DFT results

## gas-phase reaction Nb(NtBu)(OiPr)3 → Nb(NtBu)H(OiPr)2 + Me2CO
transition-state theory on r2SCAN-D4//PBE0-D3(BJ) results
remark: not checked against measurements; the saddle lies below the separated products
log10 of the first-order rate coefficient at the high-pressure limit, in s⁻¹, at 200 °C: -6.5
log10 of the first-order rate coefficient at the high-pressure limit, in s⁻¹, at 300 °C: -2.9
log10 of the first-order rate coefficient at the high-pressure limit, in s⁻¹, at 400 °C: -0.4

## missing oxygen atom in amorphous In-Ga-Zn oxide with In, Ga and Zn in the atomic ratio 1:3:2, 168-atom model no. 7
HSE06 (relaxed in HSE06) + transition-state theory with r2SCAN prefactors results
remark: a learned potential made the glass; not checked against measurements; the highest saddle's energy is only estimated
log10 of the defect diffusion coefficient in cm²/s at 100 °C, with the Fermi level at the CBM and trapping at charge 0: -32.9
log10 of the defect diffusion coefficient in cm²/s at 200 °C, with the Fermi level at the CBM and trapping at charge 0: -26.0
log10 of the defect diffusion coefficient in cm²/s at 300 °C, with the Fermi level at the CBM and trapping at charge 0: -21.5
log10 of the defect diffusion coefficient in cm²/s at 400 °C, with the Fermi level at the CBM and trapping at charge 0: -18.4

## clean Cu(111) compared with amorphous SiO2 with an OH density of 4.1 nm⁻², initial uptake of MoCl5 after the inhibitor (dimethylamino)trimethylsilane (100 Pa; a full layer wherever it stays), precursor partial pressure 10 Pa
transition-state theory on rev-vdW-DF2//r2SCAN+rVV10 (no better than guessing on published processes) results
remark: this method missed its lab check on sticking probabilities; first steps on ideal surfaces, not a film's selectivity; one patch of a glass that a learned potential made; the slab has a lower form; this approach missed its lab check on selectivity
decadic logarithm of the uptake rate ratio r(Cu(111))/r(SiO2) at 250 °C: 17.3

## CuCl2 surface with (001) orientation, reaction Cu* + 2 Cl* + 2 C2H6(g) → Cu vacancy + Cu(C2H5)2(g) + 2 HCl(g) at a top Cu atom (originally bonded to 4 Cl), in-plane supercell area: 1.67 nm2
r2SCAN+rVV10 results
remark: this method missed its lab check on which materials etch; a lower magnetic state may exist
overall reaction energy per removed atom: 6.63 eV

## the aqueous equilibrium [BF3(OH)]⁻ + HF ⇌ [BF4]⁻ + H2O
ωB97M-V/SMD//B3LYP-D4 with 12 explicit outer waters results
remark: not checked against measurements, and ωB97M-V/SMD's mean absolute error on binding constants is 1.8 log units
log K at 25 °C: 3.1
standard Gibbs energy of reaction (ΔrG°) at 25 °C: -17.9 kJ/mol

## gaseous Mo(cod)⁻, doublet, anion of: (1,5-cyclooctadiene)molybdenum
B2GP-PLYP-D3(BJ)//ωB97X-D3(BJ) results
remark: a ground state's spin is unsure
E_elec(S = 3/2) − E_elec(S = 1/2): -0.02 eV

## reaction [SiO2(OH)2]²⁻ + HF ⇌ [SiO2F(OH)]²⁻ + H2O in aqueous solution
r2SCAN-D4/SMD//B3LYP-D4 with no outer waters results
remark: not checked against measurements, and ωB97M-V/SMD's mean absolute error on binding constants is 8.1 log units
log K at 25 °C: 10.7

## an adlayer of C6H6 on Si-terminated hexagonal MoSi2(10-11), 1.07 nm² cell
RPBE//rev-vdW-DF2 results
remark: not checked against measurements
adsorption energy per adsorbate averaged over the adlayer, 1.9 per square nanometre, negative if bound: 1.19 eV